* LiHgVO4 (space group No. 113): HSE06+D3 mean lattice thermal conductivity with one isotope of each element at 300 K by the Boltzmann equation in HSE06 3.19 W/(m K), share of the lattice thermal conductivity in HSE06 at 300 K that is left in grains of 50 nm 75.5 %
* CdInAsS (space group No. 160): G0W0 from r2SCAN complexity factor of the holes by G0W0 1.6, hole mass by G0W0, in the lightest direction 0.18 mₑ, hole mass by G0W0, in the heaviest direction 2.92 mₑ, assured complexity factor of the holes by G0W0 1.6, assured density-of-states mass of the holes by G0W0 0.35 mₑ
* TbCoC (space group No. 131): r2SCAN density 8.28 g/cm³, energy above competing phases -29 meV/atom, states at Fermi level 0.23 per eV per atom
* half-Heusler yttrium platinum antimonide: r2SCAN formation energy -1.36 eV per atom